First-principles data

Formula	Space group	System	Theory	Mean density of states in a window of roughly ±0.4 eV centred on EF [states/eV per atom]
YAl2Si2	P-3m1	-	PBE	0.305
MoNbSe2S2	P-6m2	superlattice with 4/4 periodicity	PBEsol	0.394